Relaxed structures from a DFT study of these cases:
- atomic F on the Cu(110) surface; 1.8 F atoms/nm²
- subsurface interstitial F under the Cu(110) surface; 1.8 F atoms/nm²
- inward diffusion of F at the Cu(110) surface; 1.8 F atoms/nm²
- outward diffusion of F at the Cu(110) surface; 1.8 F atoms/nm²
- the transition state for diffusion of F into the Cu(110) surface; 1.8 F atoms/nm²

They can include metastable forms, forms that only their symmetry keeps from distorting, and reference structures, such as a clean host or a free molecule. Many lattices were held, and may come from another functional. Learned potentials proposed many of the starting structures, and made any amorphous part.

A slab (54 Cu and 1 F atoms), relaxed in rev-vdW-DF2 with the first 18 atoms held:
55
Lattice="7.6515 0 0 -2.5505 7.2139 0 0 0 23.7" pbc="T T F"
Cu 0 0 5.5
Cu 3.401 1.202 5.5
Cu -0.85 2.405 5.5
Cu 2.551 3.607 5.5
Cu -1.7 4.809 5.5
Cu 1.7 6.012 5.5
Cu 5.526 0.601 6.775
Cu 1.275 1.803 6.775
Cu 4.676 3.006 6.775
Cu 0.425 4.208 6.775
Cu 3.826 5.41 6.775
Cu -0.425 6.613 6.775
Cu 0 0 8.05
Cu 3.401 1.202 8.05
Cu -0.85 2.405 8.05
Cu 2.551 3.607 8.05
Cu -1.7 4.809 8.05
Cu 1.7 6.012 8.05
Cu 5.527 0.604 9.327
Cu 1.274 1.801 9.327
Cu 4.676 3.005 9.326
Cu 0.424 4.208 9.325
Cu 3.827 5.41 9.325
Cu -0.425 6.612 9.326
Cu 3.4 1.201 10.609
Cu -0.849 2.406 10.62
Cu 2.549 3.605 10.605
Cu 5.951 4.808 10.607
Cu 1.703 6.013 10.605
Cu 5.1 7.212 10.62
Cu 5.535 0.603 11.886
Cu 1.267 1.8 11.886
Cu 4.679 3.005 11.882
Cu 0.423 4.207 11.883
Cu 3.828 5.41 11.883
Cu -0.429 6.61 11.882
Cu 3.401 1.2 13.148
Cu 5.951 4.807 13.142
Cu -0.851 2.406 13.204
Cu 2.558 3.611 13.151
Cu 1.693 6.005 13.151
Cu -2.549 7.21 13.205
Cu 5.523 0.597 14.439
Cu 1.279 1.804 14.439
Cu 4.688 2.999 14.462
Cu 0.418 4.196 14.463
Cu 3.833 5.42 14.462
Cu -0.437 6.615 14.462
Cu 3.401 1.2 15.615
Cu 2.558 3.608 15.616
Cu 5.95 4.807 15.606
Cu 1.694 6.007 15.615
Cu -0.861 2.438 15.739
Cu 5.111 7.178 15.74
F -0.419 1.204 17.199

A slab (54 Cu and 1 F atoms), relaxed in rev-vdW-DF2 with the first 18 atoms held:
55
Lattice="7.6515 0 0 -2.5505 7.2139 0 0 0 23.7" pbc="T T F"
Cu 0 0 5.5
Cu 3.401 1.202 5.5
Cu -0.85 2.405 5.5
Cu 2.551 3.607 5.5
Cu -1.7 4.809 5.5
Cu 1.7 6.012 5.5
Cu 5.526 0.601 6.775
Cu 1.275 1.803 6.775
Cu 4.676 3.006 6.775
Cu 0.425 4.208 6.775
Cu 3.826 5.41 6.775
Cu -0.425 6.613 6.775
Cu 0 0 8.05
Cu 3.401 1.202 8.05
Cu -0.85 2.405 8.05
Cu 2.551 3.607 8.05
Cu -1.7 4.809 8.05
Cu 1.7 6.012 8.05
Cu 5.526 0.602 9.329
Cu 1.275 1.802 9.325
Cu 4.675 3.003 9.326
Cu 0.425 4.209 9.324
Cu 3.827 5.413 9.326
Cu -0.425 6.614 9.325
Cu 7.646 0 10.622
Cu 3.405 1.202 10.622
Cu -0.85 2.404 10.607
Cu 2.553 3.609 10.605
Cu 5.948 4.808 10.605
Cu 1.701 6.014 10.607
Cu 5.526 0.603 11.896
Cu 1.282 1.804 11.87
Cu 4.672 3 11.887
Cu 0.425 4.21 11.878
Cu 3.829 5.416 11.887
Cu -0.433 6.613 11.87
Cu 7.633 0.007 13.204
Cu 3.418 1.197 13.204
Cu 6.778 2.401 13.151
Cu 2.577 3.627 13.151
Cu 5.924 4.791 13.15
Cu 1.723 6.018 13.151
Cu 1.265 1.85 14.365
Cu 0.425 4.21 14.435
Cu -0.416 6.57 14.364
Cu 4.642 2.967 14.515
Cu 3.858 5.453 14.515
Cu 5.526 0.603 14.551
Cu -0.834 2.428 15.619
Cu 2.535 3.632 15.616
Cu -1.686 4.788 15.615
Cu 1.684 5.992 15.618
Cu 0.126 0.047 15.734
Cu 3.273 1.158 15.734
F 1.704 0.593 16.9

A slab (54 Cu and 1 F atoms), relaxed in rev-vdW-DF2 with the first 18 atoms held:
55
Lattice="7.6515 0 0 -2.5505 7.2139 0 0 0 23.7" pbc="T T F"
Cu 0 0 5.5
Cu 3.401 1.202 5.5
Cu -0.85 2.405 5.5
Cu 2.551 3.607 5.5
Cu -1.7 4.809 5.5
Cu 1.7 6.012 5.5
Cu 5.526 0.601 6.775
Cu 1.275 1.803 6.775
Cu 4.676 3.006 6.775
Cu 0.425 4.208 6.775
Cu 3.826 5.41 6.775
Cu -0.425 6.613 6.775
Cu 0 0 8.05
Cu 3.401 1.202 8.05
Cu -0.85 2.405 8.05
Cu 2.551 3.607 8.05
Cu -1.7 4.809 8.05
Cu 1.7 6.012 8.05
Cu 5.527 0.604 9.329
Cu 1.276 1.805 9.335
Cu 4.676 3.005 9.324
Cu 0.424 4.206 9.336
Cu 3.825 5.408 9.33
Cu -0.425 6.612 9.292
Cu 7.634 0.002 10.611
Cu 3.411 1.217 10.611
Cu -0.85 2.404 10.624
Cu 2.55 3.607 10.624
Cu 5.941 4.794 10.612
Cu 1.719 6.008 10.61
Cu -0.422 6.612 11.713
Cu 5.521 0.609 11.893
Cu 1.272 1.804 11.896
Cu 4.675 3.005 11.898
Cu 0.427 4.207 11.898
Cu 3.829 5.401 11.894
Cu 7.622 0.032 13.177
Cu 3.394 1.24 13.176
Cu -0.763 2.435 13.216
Cu 2.461 3.573 13.217
Cu 5.957 4.765 13.179
Cu 1.722 5.978 13.178
F -0.45 6.616 13.801
Cu 5.517 0.612 14.403
Cu 4.674 3.001 14.406
Cu 3.832 5.392 14.403
Cu 1.284 1.763 14.712
Cu 0.413 4.243 14.712
Cu 3.573 1.285 15.746
Cu 6.717 2.371 15.684
Cu 2.634 3.63 15.684
Cu 1.899 6.053 15.742
Cu 4.899 7.163 15.747
Cu 5.771 4.711 15.752
Cu -0.426 6.602 16.086

A slab (54 Cu and 1 F atoms), relaxed in rev-vdW-DF2 with the first 18 atoms held:
55
Lattice="7.6515 0 0 -2.5505 7.2139 0 0 0 23.7" pbc="T T F"
Cu 0 0 5.5
Cu 3.401 1.202 5.5
Cu -0.85 2.405 5.5
Cu 2.551 3.607 5.5
Cu -1.7 4.809 5.5
Cu 1.7 6.012 5.5
Cu 5.526 0.601 6.775
Cu 1.275 1.803 6.775
Cu 4.676 3.006 6.775
Cu 0.425 4.208 6.775
Cu 3.826 5.41 6.775
Cu -0.425 6.613 6.775
Cu 0 0 8.05
Cu 3.401 1.202 8.05
Cu -0.85 2.405 8.05
Cu 2.551 3.607 8.05
Cu -1.7 4.809 8.05
Cu 1.7 6.012 8.05
Cu 5.532 0.603 9.329
Cu 1.27 1.804 9.312
Cu 3.832 5.406 9.333
Cu -0.427 6.605 9.313
Cu 4.7 3.018 9.354
Cu 0.396 4.199 9.358
Cu 3.416 1.188 10.558
Cu -0.838 2.373 10.645
Cu 2.532 3.62 10.585
Cu 5.94 4.834 10.643
Cu 1.705 6.008 10.594
Cu 5.098 7.212 10.571
Cu 1.383 1.813 11.831
Cu -0.335 6.659 11.836
Cu 5.454 0.569 11.902
Cu 4.456 2.923 11.889
Cu 0.547 4.25 11.927
Cu 3.75 5.382 11.893
F 6.229 3.567 12.855
Cu 0.047 0.008 12.971
Cu 3.327 1.159 13.425
Cu 2.467 3.56 13.444
Cu 1.626 5.991 13.413
Cu 0.091 2.325 13.794
Cu -1.008 5.457 13.806
Cu 5.719 0.682 14.334
Cu 4.032 5.45 14.316
Cu 4.85 3.053 14.426
Cu 0.742 4.312 15.278
Cu 0.183 0.046 15.447
Cu 1.759 1.946 15.445
Cu 0.051 6.788 15.452
Cu 6.721 2.366 15.946
Cu 2.363 6.209 15.923
Cu 4.111 1.422 16.005
Cu 3.186 3.862 15.955
Cu 5.847 4.772 15.95

A slab (54 Cu and 1 F atoms), relaxed in rev-vdW-DF2 with the first 18 atoms held:
55
Lattice="7.6515 0 0 -2.5505 7.2139 0 0 0 23.7" pbc="T T F"
Cu 0 0 5.5
Cu 3.401 1.202 5.5
Cu -0.85 2.405 5.5
Cu 2.551 3.607 5.5
Cu -1.7 4.809 5.5
Cu 1.7 6.012 5.5
Cu 5.526 0.601 6.775
Cu 1.275 1.803 6.775
Cu 4.676 3.006 6.775
Cu 0.425 4.208 6.775
Cu 3.826 5.41 6.775
Cu -0.425 6.613 6.775
Cu 0 0 8.05
Cu 3.401 1.202 8.05
Cu -0.85 2.405 8.05
Cu 2.551 3.607 8.05
Cu -1.7 4.809 8.05
Cu 1.7 6.012 8.05
Cu 4.647 3.014 9.331
Cu 0.444 4.224 9.34
Cu 3.805 5.394 9.332
Cu -0.399 6.605 9.341
Cu 5.523 0.591 9.351
Cu 1.284 1.809 9.354
Cu 6.734 2.534 10.48
Cu 5.143 7.073 10.484
Cu 3.418 1.193 10.593
Cu 2.57 3.644 10.631
Cu 1.684 5.982 10.645
Cu 5.95 4.806 10.678
Cu 5.299 0.512 11.978
F -0.362 1.23 12.019
Cu 1.577 1.904 11.969
Cu 4.648 2.99 11.976
Cu 0.429 4.2 11.983
Cu 3.815 5.41 11.975
Cu -0.412 6.618 11.985
Cu 5.932 4.801 13.248
Cu 2.577 3.643 13.317
Cu 1.692 5.982 13.307
Cu 3.421 1.199 13.364
Cu 6.677 2.545 13.497
Cu 5.107 7.03 13.492
Cu 1.259 1.797 14.617
Cu 0.43 4.214 14.617
Cu -0.412 6.607 14.622
Cu 5.518 0.593 14.68
Cu 4.626 3.003 14.703
Cu 3.79 5.385 14.693
Cu 3.361 1.185 15.831
Cu 2.499 3.589 15.82
Cu -1.689 4.811 15.768
Cu 1.667 6.001 15.812
Cu 0.012 0.007 15.877
Cu -0.831 2.405 15.879

A slab (54 Cu and 1 F atoms), relaxed in rev-vdW-DF2 with the first 18 atoms held:
55
Lattice="7.6515 0 0 -2.5505 7.2139 0 0 0 23.7" pbc="T T F"
Cu 0 0 5.5
Cu 3.401 1.202 5.5
Cu -0.85 2.405 5.5
Cu 2.551 3.607 5.5
Cu -1.7 4.809 5.5
Cu 1.7 6.012 5.5
Cu 5.526 0.601 6.775
Cu 1.275 1.803 6.775
Cu 4.676 3.006 6.775
Cu 0.425 4.208 6.775
Cu 3.826 5.41 6.775
Cu -0.425 6.613 6.775
Cu 0 0 8.05
Cu 3.401 1.202 8.05
Cu -0.85 2.405 8.05
Cu 2.551 3.607 8.05
Cu -1.7 4.809 8.05
Cu 1.7 6.012 8.05
Cu 5.527 0.604 9.326
Cu 1.274 1.801 9.326
Cu 4.676 3.006 9.326
Cu 0.425 4.209 9.324
Cu 3.827 5.41 9.325
Cu -0.425 6.612 9.326
Cu 3.401 1.202 10.608
Cu -0.849 2.406 10.618
Cu 2.549 3.606 10.603
Cu -1.7 4.808 10.606
Cu 1.703 6.013 10.603
Cu 5.1 7.213 10.618
Cu 5.535 0.603 11.884
Cu 1.267 1.801 11.883
Cu 4.679 3.005 11.88
Cu 0.424 4.207 11.879
Cu 3.828 5.41 11.88
Cu -0.429 6.61 11.88
Cu 3.4 1.2 13.146
Cu 2.559 3.612 13.148
Cu -1.7 4.808 13.14
Cu 1.694 6.006 13.148
Cu -0.851 2.407 13.201
Cu -2.548 7.211 13.201
Cu 5.525 0.599 14.438
Cu 1.28 1.805 14.434
Cu 4.688 3 14.459
Cu 0.42 4.198 14.458
Cu 3.833 5.421 14.458
Cu -0.435 6.615 14.458
Cu 3.402 1.201 15.612
Cu 2.558 3.609 15.611
Cu -1.7 4.809 15.6
Cu 1.695 6.009 15.612
Cu 6.786 2.44 15.732
Cu 5.107 7.176 15.733
F -0.365 1.222 17.19

A slab (54 Cu and 1 F atoms), relaxed in rev-vdW-DF2 with the first 18 atoms held:
55
Lattice="7.6515 0 0 -2.5505 7.2139 0 0 0 23.7" pbc="T T F"
Cu 0 0 5.5
Cu 3.401 1.202 5.5
Cu -0.85 2.405 5.5
Cu 2.551 3.607 5.5
Cu -1.7 4.809 5.5
Cu 1.7 6.012 5.5
Cu 5.526 0.601 6.775
Cu 1.275 1.803 6.775
Cu 4.676 3.006 6.775
Cu 0.425 4.208 6.775
Cu 3.826 5.41 6.775
Cu -0.425 6.613 6.775
Cu 0 0 8.05
Cu 3.401 1.202 8.05
Cu -0.85 2.405 8.05
Cu 2.551 3.607 8.05
Cu -1.7 4.809 8.05
Cu 1.7 6.012 8.05
Cu 5.545 0.606 9.34
Cu 4.688 2.976 9.302
Cu 3.801 5.433 9.309
Cu -0.434 6.617 9.346
Cu 1.26 1.797 9.358
Cu 0.427 4.199 9.362
Cu 5.834 4.775 10.466
Cu 3.423 1.229 10.581
Cu 2.611 3.582 10.569
Cu 1.695 6.025 10.604
Cu -0.843 2.403 10.676
Cu 5.095 7.211 10.672
Cu 5.479 0.587 11.93
Cu 4.625 2.962 11.89
Cu 3.73 5.399 11.877
Cu -0.271 6.858 11.93
Cu 1.265 1.793 11.966
Cu 0.775 4.112 11.951
F -0.989 5.01 12.324
Cu 6.618 2.327 13.315
Cu 1.795 6.037 13.348
Cu 4.914 7.156 13.286
Cu 3.498 1.254 13.354
Cu 2.726 3.651 13.423
Cu 5.262 4.588 13.662
Cu 1.213 1.769 14.423
Cu -0.521 6.586 14.445
Cu 0.369 4.146 14.472
Cu 5.436 0.553 14.86
Cu 4.542 2.889 15.128
Cu 3.632 5.384 15.154
Cu 0.069 0.015 15.764
Cu 3.106 1.061 15.842
Cu -0.765 2.403 15.783
Cu 1.363 5.91 15.832
Cu 2.229 3.462 15.896
Cu -1.547 4.843 15.888

A slab (54 Cu and 1 F atoms), relaxed in rev-vdW-DF2 with the first 18 atoms held:
55
Lattice="7.6515 0 0 -2.5505 7.2139 0 0 0 23.7" pbc="T T F"
Cu 0 0 5.5
Cu 3.401 1.202 5.5
Cu -0.85 2.405 5.5
Cu 2.551 3.607 5.5
Cu -1.7 4.809 5.5
Cu 1.7 6.012 5.5
Cu 5.526 0.601 6.775
Cu 1.275 1.803 6.775
Cu 4.676 3.006 6.775
Cu 0.425 4.208 6.775
Cu 3.826 5.41 6.775
Cu -0.425 6.613 6.775
Cu 0 0 8.05
Cu 3.401 1.202 8.05
Cu -0.85 2.405 8.05
Cu 2.551 3.607 8.05
Cu -1.7 4.809 8.05
Cu 1.7 6.012 8.05
Cu 5.526 0.602 9.324
Cu 1.274 1.802 9.336
Cu 4.675 3.004 9.329
Cu 0.425 4.209 9.291
Cu 3.826 5.413 9.329
Cu -0.424 6.614 9.336
Cu -0.001 0 10.623
Cu 3.4 1.203 10.623
Cu 6.791 2.391 10.61
Cu 2.569 3.604 10.61
Cu 5.932 4.813 10.611
Cu 1.711 6.028 10.611
Cu 0.424 4.211 11.71
Cu 5.526 0.602 11.897
Cu 1.278 1.803 11.896
Cu 4.68 2.998 11.894
Cu 3.821 5.42 11.893
Cu -0.429 6.615 11.897
Cu 0.084 0.033 13.213
Cu 3.315 1.173 13.213
Cu 6.805 2.366 13.174
Cu 2.577 3.578 13.176
Cu 5.924 4.846 13.179
Cu 1.693 6.056 13.177
F 0.425 4.211 13.8
Cu 5.525 0.609 14.408
Cu 4.682 2.997 14.405
Cu 3.815 5.431 14.403
Cu 1.264 1.845 14.697
Cu -0.415 6.577 14.706
Cu 3.478 1.239 15.682
Cu 6.631 2.325 15.743
Cu 2.741 3.659 15.739
Cu 5.749 4.772 15.742
Cu 1.873 6.113 15.747
Cu 5.018 7.195 15.682
Cu 0.42 4.226 16.089

A slab (54 Cu and 1 F atoms), relaxed in rev-vdW-DF2 with the first 18 atoms held:
55
Lattice="7.6515 0 0 -2.5505 7.2139 0 0 0 23.7" pbc="T T F"
Cu 0 0 5.5
Cu 3.401 1.202 5.5
Cu -0.85 2.405 5.5
Cu 2.551 3.607 5.5
Cu -1.7 4.809 5.5
Cu 1.7 6.012 5.5
Cu 5.526 0.601 6.775
Cu 1.275 1.803 6.775
Cu 4.676 3.006 6.775
Cu 0.425 4.208 6.775
Cu 3.826 5.41 6.775
Cu -0.425 6.613 6.775
Cu 0 0 8.05
Cu 3.401 1.202 8.05
Cu -0.85 2.405 8.05
Cu 2.551 3.607 8.05
Cu -1.7 4.809 8.05
Cu 1.7 6.012 8.05
Cu 5.526 0.6 9.327
Cu 1.273 1.803 9.322
Cu 4.676 3.003 9.327
Cu 0.425 4.209 9.332
Cu 3.828 5.412 9.337
Cu -0.429 6.609 9.329
Cu 3.397 1.196 10.594
Cu 6.799 2.408 10.602
Cu 2.553 3.601 10.6
Cu 5.949 4.803 10.58
Cu 1.701 6.015 10.62
Cu 5.098 7.212 10.611
Cu 5.536 0.606 11.898
Cu 1.262 1.798 11.885
Cu 4.659 2.985 11.866
Cu 0.449 4.199 11.871
Cu 3.802 5.409 11.89
Cu -0.398 6.644 11.881
F -1.675 5.008 12.921
Cu -0.849 2.411 13.147
Cu 7.634 0.004 13.18
Cu 3.395 1.209 13.157
Cu 2.54 3.618 13.152
Cu 1.71 6.021 13.178
Cu 4.672 3.027 14.367
Cu 5.527 0.616 14.496
Cu 1.253 1.815 14.457
Cu 0.427 4.221 14.459
Cu 3.798 5.431 14.533
Cu -0.413 6.657 14.496
Cu -0.849 2.448 15.647
Cu -1.68 4.848 15.633
Cu 1.659 6.03 15.646
Cu 0.014 0.016 15.651
Cu 3.386 1.235 15.675
Cu 2.513 3.609 15.652
Cu 4.662 3.071 16.729

A slab (54 Cu and 1 F atoms), relaxed in rev-vdW-DF2 with the first 18 atoms held:
55
Lattice="7.6515 0 0 -2.5505 7.2139 0 0 0 23.7" pbc="T T F"
Cu 0 0 5.5
Cu 3.401 1.202 5.5
Cu -0.85 2.405 5.5
Cu 2.551 3.607 5.5
Cu -1.7 4.809 5.5
Cu 1.7 6.012 5.5
Cu 5.526 0.601 6.775
Cu 1.275 1.803 6.775
Cu 4.676 3.006 6.775
Cu 0.425 4.208 6.775
Cu 3.826 5.41 6.775
Cu -0.425 6.613 6.775
Cu 0 0 8.05
Cu 3.401 1.202 8.05
Cu -0.85 2.405 8.05
Cu 2.551 3.607 8.05
Cu -1.7 4.809 8.05
Cu 1.7 6.012 8.05
Cu 5.534 0.599 9.314
Cu 1.268 1.799 9.333
Cu 4.679 3.011 9.313
Cu 0.417 4.208 9.334
Cu 3.855 5.419 9.357
Cu -0.449 6.598 9.354
Cu 3.388 1.21 10.556
Cu -0.847 2.403 10.577
Cu 2.549 3.605 10.593
Cu -1.689 4.78 10.644
Cu 1.719 5.989 10.582
Cu 7.64 0.027 10.65
Cu 5.417 0.576 11.836
Cu 4.589 2.948 11.838
Cu 1.357 1.828 11.906
Cu 0.502 4.225 11.897
Cu 3.703 5.356 11.927
Cu -0.195 6.687 11.891
F -1.96 6.033 12.85
Cu 6.758 2.37 12.978
Cu 3.479 1.23 13.43
Cu 2.635 3.611 13.42
Cu 1.788 6.039 13.445
Cu 6.726 0.048 13.786
Cu 5.266 4.147 13.81
Cu 1.095 1.704 14.337
Cu 0.224 4.143 14.321
Cu -0.589 6.546 14.427
Cu 3.515 5.284 15.277
Cu 5.045 0.434 15.424
Cu 6.631 2.33 15.457
Cu 4.209 2.808 15.455
Cu 0.089 0.021 15.947
Cu 1.895 3.387 15.929
Cu 2.699 0.959 16.013
Cu -1.584 4.833 15.952
Cu 1.071 5.733 15.958
